When AlGaSbP (space group #156) is calculated with PBE+D3(BJ), the density of states within about 0.4 eV of the Fermi level is 0.073 states/eV per atom.
When a Hf$_{2}$In$_{2}$O$_{7}$(010) slab (space group #12) (4.5 Å thick film) is calculated with HSE06@PBE, the electron affinity is 3.7 eV.
When a neutral indium vacancy in orthorhombic indium monosulfide (indium-rich, 32 atoms/cell) is calculated with DFT (PBEsol), the formation energy is 3.3 eV.
When a 2D form of MoSSe (space group #156) (N = 5 layers) is calculated with DFT-LDA (remark: doubtful), the ionization potential is 4.0 eV.
We ran DFT (PBEsol) on ZnGeO$_{2}$ (space group #6) and found that its density is 4.976 g/cm³, its mean distance to the nearest neighbour is 1.907 Å, its lattice constant b is 3.148 Å, its β of the conventional cell is 91.92 ° and its mean distance from Zn to its 3 nearest neighbours is 1.924 Å.
We ran DFT (PBE) on a neutral boron vacancy in Al$_{2}$RuB$_{6}$ (space group #166) (36-site supercell) and found that its density of states within about 0.4 eV of the Fermi level is 0.249 states/eV per atom.
When MnP$_{2}$GeSe$_{6}$ (space group #5) is calculated with DFT-LDA, the electron effective mass is 1.94 m_e.
When Zn$_{2}$NiPt (space group #47) is calculated with vdW-DF-cx (remark: doubtful: it includes the strain energy of another functional's geometry), the formation energy is -0.4 eV/atom.